According to r2SCAN+rVV10, a substrate-free ZrO<sub>2</sub> film 8 cation layers thick, cut parallel to the (112) plane of the tetragonal P42/nmc crystal (1 adsorbed HCl per face per 37 Å² surface unit cell, indices based on a 3.6 × 3.6 × 5.2 Å unit cell) (remark: not checked against measurements; it may have no barrier to the lower form; sensitive to the arrangement of H; only metastable) has a change from the bulk in the spacing between cation layers 1 and 2 (counted from the face with the higher vacuum level) of -7.6 %, a change from the bulk in the spacing between cation layers 2 and 3 (counted from the face with the higher vacuum level) of 3.8 %, a change from the bulk in the spacing between cation layers 3 and 4 (counted from the face with the higher vacuum level) of -0.1 %, a change from the bulk in the spacing between cation layers 4 and 5 (counted from the face with the higher vacuum level) of -0.3 %, a change from the bulk in the spacing between cation layers 5 and 6 (counted from the face with the higher vacuum level) of -0.1 % and a change from the bulk in the spacing between cation layers 6 and 7 (counted from the face with the higher vacuum level) of 3.8 %. At the r2SCAN+rVV10 level, an unsupported (111) nanosheet comprising 6 cationic layers of m-HfO<sub>2</sub> (P21/c) (bare surfaces) (remark: this method missed its lab check) shows a change from the bulk in the spacing between cation layers 1 and 2 (counted from the surface, mean of both faces) of -0.2 %, a change from the bulk in the spacing between cation layers 2 and 3 (counted from the surface, mean of both faces) of 0.1 % and a change from the bulk in the spacing between cation layers 3 and 4 (counted from the surface, mean of both faces) of 0.1 %. At the r2SCAN+rVV10 level, a free-standing (011) film of 8 cation layers cut from polar orthorhombic (Pca21) Hf0.5Zr0.5O2 (polar axis c, Hf and Zr in alternate planes, with 3 HCl taken up on each face per 37 Å² cell) (remark: not checked against measurements; it may have no barrier to the lower form; only metastable) shows a change from the bulk in the spacing between cation layers 1 and 2 (counted from the polarization's positive face) of -7.9 %, a change from the bulk in the spacing between cation layers 2 and 3 (counted from the polarization's positive face) of 4.1 %, a change from the bulk in the spacing between cation layers 3 and 4 (counted from the polarization's positive face) of 0.2 %, a change from the bulk in the spacing between cation layers 4 and 5 (counted from the polarization's positive face) of 1.1 %, a change from the bulk in the spacing between cation layers 5 and 6 (counted from the polarization's positive face) of 0.9 % and a change from the bulk in the spacing between cation layers 6 and 7 (counted from the polarization's positive face) of -1.7 %.